Calculated properties

Crystal, Symmetry, System, Functional, Remark, Result
Zr-O bond-breaking step in wet etching of ZrO2 (modeled by the Zr(OH)3-OZr(OH)3 cluster) by liquid water, -, "hydrolysis in pure H₂O, 4 explicit waters in addition to the reactants", ωB97M-V/C-PCM//B3LYP-D4, "this method missed its lab check; includes the metal's uptake of water; the metal may hold too few waters; forms with a further bridge, which can be much lower, were left out", "Gibbs energy of the reactant complex relative to the separated reactants (25 °C) -136.4 kJ/mol; Gibbs energy of the transition state relative to the separated reactants (Zr-O breaks, 25 °C) -77.4 kJ/mol; Gibbs energy of the product complex relative to the separated reactants (25 °C) -111.7 kJ/mol"
amorphous InGaZnO_x (In/Ga/Zn molar ratio 1/4/1), -, "H atom (neighbours Ga at 1.57 Å (which has 3 O), Ga at 1.81 Å (4 O); nearest O at 2.25 and 2.31 Å) at interstitial H (charge -1; as H on metal; nearest metals Ga at 1.6 Å, Ga at 1.8 Å, Zn at 2.8 Å, Ga at 3.1 Å and In at 3.2 Å)", HSE06 on r2SCAN geometries, "such values missed their lab check, which had only other elements; a learned potential made the glass; usually not the lowest form at this charge", quadrupole coupling C_Q of ²H 0.090 MHz; field-gradient asymmetry η 0.25
gas-phase protolysis Rh(EtCp)(chd) + PH3 → Rh(PH2)(chd) + EtCpH, -, "EtCpH: 1-ethylcyclopentadiene, chd: 1,3-cyclohexadiene", transition-state theory with Eckart tunneling on ωB97M-V//ωB97X-D3(BJ), this method missed its lab check on rates, "log10 of the reaction probability per collision (100 °C, high-pressure limit) -23.1; log10 of the reaction probability per collision (200 °C, high-pressure limit) -19.2; log10 of the reaction probability per collision (300 °C, high-pressure limit) -16.6; log10 of the reaction probability per collision (400 °C, high-pressure limit) -14.8"
amorphous In-Ga-Zn oxide (In:Ga:Zn = 2:2:1), -, "O atom (neighbours Ga at 1.89 Å (which has 4 O), In at 2.13 Å (5 O), In at 2.27 Å (5 O), In at 2.32 Å (5 O)), defect-free, quenched sample 7, 1 eV broadening, energy scale calibrated to ZnO's measured peak", r2SCAN with half a core hole, not checked against measurements; a learned potential made the glass, peak cross-section of the O K-edge absorption (1st of 4 peaks) 1.25 Mb; peak cross-section of the O K-edge absorption (2nd of 4 peaks) 0.82 Mb; peak cross-section of the O K-edge absorption (3rd of 4 peaks) 0.82 Mb; peak cross-section of the O K-edge absorption (4th of 4 peaks) 0.45 Mb
wurtzite CdS (P63mc) with Cl on 2.78% of the S sites (5.5×10²⁰ cm⁻³), -, "periodic array of neutral dopants, at the undoped r2SCAN+rVV10 lattice, no spin-orbit coupling", TASK on r2SCAN geometries, not checked against measurements, shift of the valence band edge on doping (aligned at the host's cores) -0.027 eV; spectral weight kept by the valence band edge 94 %; share of the valence band edge on Cl 0.2 %; shift of the conduction band edge on doping (aligned at the host's cores) -0.087 eV; spectral weight kept by the conduction band edge 99 %; share of the conduction band edge on Cl 0.9 %
clean hexagonal La2O3(0001) slab, -, "ordered monolayer of the sulfonic acid C6H6O3S (R-SO3H → RSO3* + H*, R = phenyl, H* on a surface anion)", r2SCAN+rVV10 on rev-vdW-DF2 geometries, "not checked against measurements; a small difference, which magnifies errors; at one density or more, includes a rearrangement of the surface", "reaction energy per added molecule (on going from 2.99 to 3.74 per nm², negative if favourable) -3.3 eV; reaction energy per added molecule (on going from 3.74 to 4.99 per nm², negative if favourable) -1.5 eV"
Hf(NH2)F3(ads) → HfF3(ads) + NH2(ads) on mixed-terminated (Hf/N) HfN(100), -, -, harmonic transition-state theory on optB88-vdW//rev-vdW-DF2, the same calculation in rev-vdW-DF2 missed its lab check on barriers, "log10 of the forward rate constant in s⁻¹ (200 °C) 1.4; log10 of the forward rate constant in s⁻¹ (300 °C) 3.5; log10 of the forward rate constant in s⁻¹ (400 °C) 5.0; log10 of the backward rate constant in s⁻¹ (300 °C, per site at unit coverages) 10.6"
one cadmium atom on an unsupported InSe monolayer with one selenium vacancy on the upper side, -, -, HSE06+rVV10 on r2SCAN+rVV10 geometries, not checked against measurements, barrier to pass through the sheet from where it lands (from above) 1.30 eV; barrier to pass through the sheet from where it lands (from below) 1.15 eV
hydroxyl-covered (0001) face of alpha-Al2O3 bearing 15.3 bridged OH groups per square nanometre, -, "surface O atom (bonded to H and 2 Al, and to Al of the adsorbate; donating an H bond to O; 0.2 Å above the adsorbate-free surface's top heavy atom) beside the adsorbed product of the step O-H* + AlMe3 → O-AlMe2* + CH4, surface concentration Γ = 0.73 nm⁻²", PBEsol ΔSCF on r2SCAN+rVV10 geometries, "its lab check passed, but had no case like this; the product may have lower forms", "core-level O 1s binding energy (from the vacuum level of the adsorbate-free surface, calibrated to one measured line) 536.67 eV; core-level O 1s binding-energy shift (relative to the substrate's own line) 2.33 eV"
diamond cubic Si, Fd-3m, "nearest-neighbor Se_{Si}–Ni_{i} pair, charge +1, spin 1/2, about Cs symmetry, nucleus: Si with 4 Si at 2.35 to 2.36 Å, 5.8 Å from the atom with the most spin, mean of 2 alike", r2SCAN on HSE06 geometries, probably depends on the cell's size; the isotropic part lacks core polarization, isotropic ²⁹Si hyperfine coupling a -16.4 MHz; axial ²⁹Si hyperfine coupling b (A∥ = a + 2b) -0.53 MHz
otherwise clean 2×4-reconstructed GaP(001) with mixed (heteronuclear) dimers, -, "reaction AsH3(g) + Cl* → AsH2* + HCl(g) (exchange with a surface group; the molecule's H atom bonds to the surface group's Cl atom, and the rest of the molecule stays on the surface) at a surface Ga atom, H on an adjacent P atom, 2.36 nm² surface cell", r2SCAN+rVV10, "its k-points omit Γ, so the gap may be too wide", "calculated gap of the thin slab with its surface states (before the step) 1.47 eV; calculated gap of the thin slab with its surface states (after the step, with any gaseous product gone) 1.46 eV"
cubic BN, -, Ag_{B}, HSE06 hybrid DFT, this charge state isn't settled, "distance from the Ag atom to its nearest neighbour, N (charge +1) 1.91 Å; displacement of the Ag atom from the lattice site (charge +1) 0.01 Å; distance from the Ag atom to its nearest neighbour, N (charge 0) 1.91 Å; displacement of the Ag atom from the lattice site (charge 0) 0.05 Å; distance from the Ag atom to its nearest neighbour, N (charge -1) 1.91 Å; displacement of the Ag atom from the lattice site (charge -1) 0.02 Å"
amorphous In-Zn oxide (In:Zn = 2:1), -, "In atom (bonded to 6 O at 2.13 to 2.27 Å), defect-free, quenched sample 7", r2SCAN with semicore states, "such values missed their lab check, which had only other elements; a learned potential made the glass", quadrupole coupling C_Q of ¹¹⁵In 166 MHz
polar orthorhombic HfO2, Pca21, "nearest-neighbor Mg_{Hf}–Va_{O} pair, charge +1, spin 1/2, on the O site with 3 Hf at a mean 2.10 Å, about C1 symmetry, nucleus: O with 1 Mg at 2.06 Å and 3 Hf at 2.10 to 2.21 Å, 2.86 Å from the atom with the most spin", DD-PBE0 on HSE06 geometries, this charge is never the stable one; the electron may be partly the host's own, isotropic ¹⁷O hyperfine coupling a -3.33 MHz; axial ¹⁷O hyperfine coupling b (A∥ = a + 2b) -3.77 MHz; net spin on the atom (in its Voronoi cell) 0.020 electrons
As on Ga's site near the interface of pseudomorphic In0.5Ga0.5As on InP(001), -, "8.1 Å into the In0.5Ga0.5As from interface 1, at a site bonded to 4 As", r2SCAN meta-GGA, one site in one model; one charge is only metastable; the same calculation in HSE06 missed its lab check, transition level above valence band of In0.5Ga0.5As (+2/+1) -0.06 eV; transition level above valence band of In0.5Ga0.5As (+1/0) 0.23 eV
aqueous-phase [Ni(CH2N5)2(OH)(H2O)3]−, -, "octahedral, triplet, ligand bound by 2 ring N; ligand, in any protonation state: 5-aminotetrazolate", ωB97M-V/SMD//B3LYP-D4 with 12 explicit outer waters, a species may have a lower form, total intrinsic atomic orbital charge on the outer waters -0.25 e
gaseous RhO(OH)2, -, name: dihydroxooxorhodium, G0W0@ωB97X-D3(BJ)//ωB97X-D3(BJ), not checked against measurements, "binding energy of occupied level 7 (counted from the highest, with levels of like energy grouped) 12.9 eV; binding energy of occupied level 8 (counted from the highest, with levels of like energy grouped) 13.3 eV; binding energy of occupied level 9 (counted from the highest, with levels of like energy grouped) 13.9 eV; binding energy of occupied level 10 (counted from the highest, with levels of like energy grouped) 15.0 eV; binding energy of occupied level 11 (counted from the highest, with levels of like energy grouped) 15.5 eV; binding energy of occupied level 12 (counted from the highest, with levels of like energy grouped) 16.0 eV"
HfZrO4, Pc, "nearest-neighbor C_{O}–Y_{Hf} pair, polar orthorhombic phase, Hf and Zr in alternate (001) planes, charge 0, spin 1/2, on the O site with 2 Hf and 2 Zr at a mean 2.19 Å, about C1 symmetry, nucleus: O with 1 C at 1.43 Å, 2 Zr at 2.17 to 2.22 Å and 2 Hf at 2.58 to 2.73 Å, 1.43 Å from the atom with the most spin", DD-PBE0 on HSE06 geometries, this charge is never the stable one, isotropic ¹⁷O hyperfine coupling a -10.6 MHz; axial ¹⁷O hyperfine coupling b (A∥ = a + 2b) -18.6 MHz; quadrupole coupling eQVzz/h of ¹⁷O -7.56 MHz; net spin on the atom (in its Voronoi cell) 0.107 electrons
Ta2C, P-3m1, "O_{i}, additional low-energy O_i geometry, neighbours Ta ×6 and C ×2, nearest pristine-lattice Ta site at 2.17 Å", RPBE on rescaled r2SCAN geometries, not checked against measurements, "relative energy (above r2SCAN's most stable site, which has O next to 4 Ta; without zero-point energy) 0.12 eV"
the reaction Ti(CH3CH(CH2)O)* → Ti* + CH3CH(CH2)O* on Si/Ti-terminated Ti5Si3(0001), -, -, rev-vdW-DF2, "the barrier may be too low, as DFT didn't follow the whole path", Ti-O distance in the transition state (breaking bond) 3.41 Å; magnitude of the transition state's imaginary frequency (rigid slab) 47 cm-1; net Bader charge on the adsorbate in the transition state -0.24 e; zero-point correction to the forward barrier -0.03 eV
reaction MoH2Cp2(g) + 1/3 NH3(g) → Mo(s) + 1/4 CH2CHCCH(g) + 3 CH3CCH(g) + 1/6 N2(g), -, -, ωB97M-V with measured sublimation enthalpies, this method missed its lab check, reaction enthalpy at 298 K 3.68 eV
amorphous indium-gallium oxide (1:2 In:Ga), -, "O atom (bonded to 3 Ga; 1.91 Å from the defect) at an O vacancy (charge +2; the missing O was bonded to 1 In and 2 Ga; nearest metals Ga at 2.1 Å, Ga at 2.2 Å, In at 2.9 Å, In at 3.3 Å and Ga at 3.4 Å)", r2SCAN meta-GGA, such values missed their lab check; a learned potential made the glass, quadrupole coupling C_Q of ¹⁷O -3.33 MHz; field-gradient asymmetry η 0.86
near-interfacial oxygen vacancy in the Si2N2O/Si(001) system, -, "0.3 Å from interface 1 in a-Si2N2O, coordinated by 2 Si", HSE06 hybrid DFT, one site in one model, "net spin moment (charge state 0) 0.00 μB; shortest distance across the vacancy, Si-Si (charge state 0) 2.88 Å"
"hydroxylated wurtzite ZnO(10-10), with 3.0 terminal OH, 3.0 bridging OH and 3.0 H2O per nm²", -, "reaction O-H* + MoO2Cl2 → O-MoO2Cl* + HCl (first ligand exchange), cell area 1.34 nm²", r2SCAN+rVV10, other bonds change too, zero-point correction to the activation barrier (from the adsorbed state) -0.16 eV; zero-point correction to the transition-state energy (relative to the separated reactants) -0.13 eV; zero-point correction to the reaction energy (from the separated reactants to the separated products) -0.14 eV
4H-SiC, -, "nearest-neighbor Cl_{C}–P_{Si} pair, 4H polytype, charge +1, spin 1/2, on the hexagonal site of C and the hexagonal site of Si, about Cs symmetry, nucleus: P with 3 C at 1.81 Å and 3 Si at 2.47 Å, part of the defect, 4.25 Å from the atom with the most spin", DD-PBE0 on HSE06 geometries, -, net spin on the atom (in its Voronoi cell) 0.000 electrons
zircon (ZrSiO4), -, "nearest-neighbor Va_{O}–Va_{O} pair, charge state -2", r2SCAN meta-GGA, such values missed their lab check, initial-state O 1s binding-energy shift from the perfect crystal (one atom 4.2 Å from the defect's centre) -0.31 eV
amorphous Ta2O5 surface with OH at an areal density of 4.7 nm⁻², -, "surface O atom (bonded to 2 Ta; 2.0 Å below the adsorbate-free surface's top heavy atom) beside the adsorbed product of the step O-H* + O-AlEt2* → (O)2AlEt* + C2H6 (earlier: AlEt3 monomer binds at O-H and loses Et as C2H6), surface concentration Γ = 0.79 nm⁻²", r2SCAN ΔSCF on r2SCAN+rVV10 geometries, "its lab check passed, but had no case like this; one small patch, and a learned potential made the glass; the surface is metastable, as it has a lower form; the product may have lower forms", "core-level O 1s binding energy (from the vacuum level of the adsorbate-free surface, calibrated to one measured line) 534.93 eV; core-level O 1s binding-energy shift (relative to the substrate's own line) -0.30 eV; initial-state part of the O 1s shift (relative to the substrate's own line) -0.41 eV; final-state (screening) part of the O 1s shift (relative to the substrate's own line) 0.11 eV"
WC, P-6m2, "dissolved Pt, Δμi ≤ 0 and vacancy E_f ≥ 0 as the only bounds on the rich limits, no limits from other compounds", PBEsol on r2SCAN geometries, not checked against measurements, "equilibrium activation energy of diffusion as an interstitial, from its most stable site (W-rich) 10.15 eV; equilibrium activation energy of diffusion as an interstitial, from its most stable site (C-rich) 10.64 eV"
"H_i defect in amorphous In-Mg oxide, cation ratio In:Mg = 5:1", -, realization no. 6 of the 145-atom cell, HSE06 (relaxed in HSE06) + transition-state theory with r2SCAN prefactors, "a learned potential made the glass; the activation energy is too high, to judge by measurements on In-Ga-Zn oxides", "log10 of the defect's diffusivity in cm²/s (charge +1, at 100 °C) -21.9; log10 of the defect's diffusivity in cm²/s (charge +1, at 200 °C) -17.5; log10 of the defect's diffusivity in cm²/s (charge +1, at 300 °C) -14.7; log10 of the defect's diffusivity in cm²/s (charge +1, at 400 °C) -12.7"
Si2CN4, Aea2, Ni_{Si}, HSE06 hybrid DFT, a further charge may be stable; this method missed its lab check, highest stable charge 1 e; lowest stable charge -2 e
Mg3Pt, P63cm, r2SCAN structure, r2SCAN+SOC + Boltzmann transport with a constant mean free path, the same calculation in r2SCAN missed its lab check; may not be converged, apparent carrier density from the size of the mean Hall coefficient at 295 K 31.5 ×10²² cm⁻³; Hall mobility at 295 K per nm of mean free path 0.124 cm²/(V s)
reaction Al(N(CH3)2)(Cp)* → Al(Cp)* + N(CH3)2* on Al/Cu-terminated θ-CuAl2(101), -, -, RPBE//rev-vdW-DF2, -, activation barrier from the adsorbed reactant 0.31 eV